Relaxed structures from a DFT study of an ordered monolayer of the thiol C12H23F3S (R-SH → RS* + H*, R = 12,12,12-trifluorododecyl, H* on a surface anion) on bare AlN(10-10)

They can include metastable forms, forms that only their symmetry keeps from distorting, and reference structures, such as a clean host or a free molecule. Many lattices were held, and may come from another functional. Learned potentials proposed many of the starting structures, and made any amorphous part.

A slab (40 Al, 24 C, 6 F, 46 H, 40 N and 2 S atoms), relaxed in rev-vdW-DF2 with the first 40 atoms held:
158
Lattice="-13.2937 -1.4621 0 -0.3952 -5.8486 0 0 0 48" pbc="T T F"
N -5.389 -6.379 1
N -13.207 -4.917 1
N -2.651 -4.917 1
N -10.469 -3.455 1
N -7.731 -1.993 1
Al -12.383 -6.46 1.201
Al -9.645 -4.998 1.201
Al -6.907 -3.536 1.201
Al -4.17 -2.074 1.201
Al -1.432 -0.612 1.201
N -10.665 -6.383 1.84
Al -4.295 -5.133 1.763
N -7.927 -4.92 1.84
Al -12.113 -3.671 1.763
Al -1.557 -3.671 1.763
N -5.19 -3.458 1.84
Al -9.376 -2.209 1.763
N -13.008 -1.996 1.84
N -2.452 -1.996 1.84
Al -6.638 -0.747 1.763
N -4.031 -5.627 3.64
N -11.849 -4.165 3.64
N -1.293 -4.165 3.64
N -9.112 -2.703 3.64
N -6.374 -1.241 3.64
Al -10.961 -5.829 3.68
Al -0.405 -5.829 3.68
Al -8.223 -4.367 3.68
Al -5.485 -2.905 3.68
Al -2.747 -1.443 3.68
N -12.045 -7.092 4.535
Al -5.674 -5.846 4.512
N -9.308 -5.63 4.535
Al -2.936 -4.384 4.512
N -6.57 -4.168 4.535
Al -10.754 -2.921 4.512
Al -0.198 -2.921 4.512
N -3.832 -2.706 4.535
Al -8.017 -1.459 4.512
N -1.094 -1.244 4.535
N -5.398 -6.364 6.33
N -13.23 -4.9 6.327
N -2.657 -4.884 6.335
Al -6.854 -3.638 6.348
N -10.475 -3.439 6.32
Al -1.378 -0.72 6.343
Al -12.325 -6.57 6.35
Al -9.585 -5.12 6.352
Al -4.099 -2.192 6.352
N -7.746 -1.962 6.364
Al -7.031 -6.556 7.238
N -10.673 -6.371 7.22
Al -4.309 -5.1 7.198
Al -12.135 -3.638 7.193
N -5.217 -3.428 7.244
Al -9.416 -2.194 7.238
N -13.046 -1.959 7.238
N -2.447 -1.981 7.246
N -7.929 -4.884 7.256
Al -1.556 -3.653 7.264
N -11.842 -4.191 8.933
N -4.004 -5.642 8.966
Al -13.645 -7.291 9.076
Al -10.963 -5.867 9.068
Al -8.259 -4.4 9.083
Al -5.441 -2.905 9.07
N -9.136 -2.733 9.118
Al -2.758 -1.488 9.06
N -6.347 -1.237 9.117
N -1.286 -4.167 9.168
Al -8.105 -1.325 9.698
Al -3.036 -4.309 9.838
N -12.037 -7.109 9.877
N -9.324 -5.625 9.899
N -6.556 -4.199 9.901
Al -10.881 -2.912 9.924
N -3.839 -2.7 9.91
N -1.072 -1.284 9.919
Al -5.576 -5.845 9.963
Al -13.372 -4.379 9.964
H -6.674 -3.934 10.892
H -1.221 -0.981 10.894
H -11.422 -6.155 11.747
S -12.033 -3.823 11.943
S -4.567 -5.4 12.017
H -2.59 -2.26 12.084
H -9.281 -4.915 12.458
H -9.02 -1.509 12.524
C -11.377 -5.428 12.572
H -4.859 -1.746 12.766
H -1.469 -4.297 13.093
C -2.729 -1.803 13.079
C -4.055 -1.059 13.077
C -9.981 -5.376 13.177
H -12.107 -5.754 13.33
H -1.89 -1.103 13.253
C -9.529 -6.81 13.487
H -7.158 -3.038 13.654
H -7.414 -6.403 13.781
H -3.648 -3.512 14.029
H -9.945 -1.496 14.022
H -9.968 -4.765 14.098
C -1.51 -3.808 14.09
C -2.734 -2.899 14.149
H -13.105 -1.891 14.129
H -4.292 -0.698 14.092
H -0.594 -3.194 14.164
C -7.847 -1.076 14.302
C -7.465 -2.531 14.593
H -8.366 -3.07 14.944
C -13.577 -7.262 15.127
H -2.428 -5.491 15.091
H -5.686 -4.656 15.064
H -12.661 -6.651 15.24
C -1.505 -4.883 15.176
H -11.989 -3.98 15.198
H -2.8 -2.432 15.152
H -8.379 -6.39 15.261
H -5.444 -2.177 15.3
C -6.364 -2.684 15.644
C -6.042 -4.141 15.979
H -11.052 -2.822 16.145
H -0.822 -1.628 16.123
H -1.557 -4.397 16.172
C -11.98 -3.424 16.155
C -13.189 -2.489 16.211
H -6.971 -4.662 16.281
H -10.753 -5.961 16.386
H -4.241 -6.209 16.468
H -6.677 -2.161 16.565
H -4.086 -3.729 16.808
C -5.001 -4.285 17.09
H -9.796 -4.739 17.247
H -13.233 -2.004 17.205
C -10.724 -5.337 17.297
C -11.933 -4.401 17.33
C -4.632 -5.737 17.392
H -12.864 -5.001 17.354
F -9.09 -2.177 17.495
H -5.544 -6.302 17.659
H -2.37 -1.906 17.761
H -5.386 -3.805 18.011
H -2.695 -5.289 18.266
H -11.922 -3.829 18.277
F -8.306 -6.49 18.535
C -10.684 -6.234 18.537
C -3.593 -5.885 18.506
H -11.591 -6.86 18.606
C -9.107 -1.314 18.568
C -2.803 -1.503 18.692
H -3.684 -2.119 18.937
H -10.636 -5.625 19.455
H -3.995 -5.484 19.453
F -0.645 -1.003 19.613
F -9.088 -2.096 19.689
F -1.401 -3.058 19.821
C -1.792 -1.741 19.782
F -2.273 -1.432 21.022
